First-principles data

K3Ag3P2 [R-3m] by MACE-MPA-0 (machine-learned potential) -> elastic constant C44 8.63 GPa, Poisson's ratio (Hill average) 0.346, longitudinal speed of sound in a polycrystal 3.006 km/s, transverse speed of sound in a polycrystal 1.459 km/s, elastic Debye temperature 162.2 K
CaZnAl [C2/m] by HSE06 -> formation energy -0.29 eV/atom
dhcp Pd [P63/mmc], -1.6% uniaxial strain along [11-20] by HSE06 -> lowest optical phonon at the zone centre (negative if imaginary) 19.53 cm⁻¹
InGaAl2B2Sb6 [Cm] by r²SCAN+SOC -> theoretical band gap 0.00 eV
TaNbSi2As2 [P4mm] by PET-OMat-S (machine-learned potential) -> elastic constant C44 97.24 GPa, Poisson's ratio (Hill average) 0.235, longitudinal speed of sound in a polycrystal 6.022 km/s, transverse speed of sound in a polycrystal 3.546 km/s, elastic Debye temperature 460.7 K
CdSnSe2 [P4/mmm] by HSE06 -> theoretical band gap 0.00 eV
Cd3HgS3Se [P3m1] by PBEsol (remark: doubtful) -> mean lattice thermal conductivity at 300 K 3.010 W/(m K), lattice thermal conductivity along the c axis at 300 K 2.175 W/(m K), mean lattice thermal conductivity at 300 K with a single isotope of each element 3.063 W/(m K)
CaMg2P2O8 [P-3], on the lattice of SrMg2P2O8 by RS-DDH -> theoretical band gap 8.79 eV
CaAgAs [I4/mmm] by r²SCAN -> lowest optical phonon at the zone centre (negative if imaginary) 70.56 cm⁻¹
LaIn2SbTe6 [Pm] by HSE06 -> theoretical band gap 1.14 eV
V3Mo2 [Fmmm] by HSEsol -> density of states within about 0.4 eV of the Fermi level 0.815 states/eV per atom
SnMoS3Te [P3m1], at 4 GPa by r²SCAN+D3(BJ) (remark: without LO-TO splitting) -> highest zone-center phonon 442 cm-1
LiHfIrSn [F-43m] by r²SCAN+D3(BJ) -> volume 16.3 Å³/atom
BaB2C2 [I4/mcm] by HSE06 -> theoretical smallest direct gap 0.895 eV
Mg2Sn3S5 [R-3m] by PBEsol -> formation energy -0.83 eV/atom
Sr2Mg2HfScAu4 [C222] by r²SCAN (remark: without LO-TO splitting) -> highest zone-center phonon 277 cm-1